First-principles data

Calculations on InSn [#12] with r2SCAN yield a N(E) within ~0.2 eV of EF of 0.457 states/eV per atom and an average band velocity magnitude at EF of 13.66 10⁵ m/s.

With LDA, we obtain for AuNbTi [#129] a N(E) within ~0.2 eV of EF of 0.925 states/eV per atom.

With r2SCAN+rVV10, we obtain for In₄AuPd [#123] a N(E) within ~0.2 eV of EF of 0.317 states/eV per atom.

With WC, we obtain for orthorhombic IrV (uniaxial strain ∥ [010]: -2.4%) a N(E) within ~0.2 eV of EF of 0.644 states/eV per atom and an average band velocity magnitude at EF of 2.878 10⁵ m/s.

Calculations on Zr2S3Se [P3m1] (on the lattice of Mo2S3Se) with LDA yield a N(E) within ~0.2 eV of EF of 0.539 states/eV per atom.

Calculations on LaPtAs [P63/mmc] with r2SCAN (remark: doubtful) yield a N(E) within ~0.2 eV of EF of 0.269 states/eV per atom.

With r2SCAN, we obtain for SnPdRhHf [#216] (at the lattice parameters of HfRhNiSn) a N(E) within ~0.2 eV of EF of 0.519 states/eV per atom, an average band velocity magnitude at EF of 4.310 10⁵ m/s, a Drude plasma energy ħω_p averaged over directions of 3.928 eV and a ⟨ρλ⟩ (orientational average) of 14.38 10⁻¹⁶ Ω m².

Calculations on IrLaYSr₂ [#123] with HSE06 yield a N(E) within ~0.2 eV of EF of 0.821 states/eV per atom, a shear modulus (VRH average) of 17.25 GPa, an aggregate Young's modulus Y (VRH) of 44.63 GPa, an elastic tensor component C11 of 60.53 GPa, an elastic tensor component C12 of 14.59 GPa and an elastic tensor component C13 of 22.27 GPa.

With HSE12s, we obtain for LuNiZn4 [P-6m2] a N(E) within ~0.2 eV of EF of 0.351 states/eV per atom.

With BLYP, we obtain for Ir₂MoMg [#123] a N(E) within ~0.2 eV of EF of 0.609 states/eV per atom and an average band velocity magnitude at EF of 5.696 10⁵ m/s.

Calculations on Au₂SrSi₂ [#139] with HSE06 yield a N(E) within ~0.2 eV of EF of 0.259 states/eV per atom.

With r2SCAN, we obtain for Ga₂PdV [#123] (at the lattice parameters of VNiGa₂) a N(E) within ~0.2 eV of EF of 0.481 states/eV per atom, an average band velocity magnitude at EF of 4.099 10⁵ m/s, a Drude plasma energy ħω_p averaged over directions of 4.637 eV, a Drude ħω_p (ab-plane component) of 4.162 eV, a bare c-axis plasma frequency ωp,c of 5.464 eV and a ⟨ρλ⟩ (orientational average) of 11.11 10⁻¹⁶ Ω m².

With r2SCAN+SOC, we obtain for AlGaZn₄ [#47] a N(E) within ~0.2 eV of EF of 0.265 states/eV per atom.

Calculations on HfW₂Si₂C₅ [#156] (at the lattice parameters of W₂TiSi₂C₅) with r2SCAN yield a N(E) within ~0.2 eV of EF of 0.474 states/eV per atom.

Calculations on PdNiSi2 [Cm] with MVS yield a N(E) within ~0.2 eV of EF of 0.424 states/eV per atom and an average band velocity magnitude at EF of 5.686 10⁵ m/s.

With SG4, we obtain for ZnAg₂AsS₄ [#121] a N(E) within ~0.2 eV of EF of 0.331 states/eV per atom.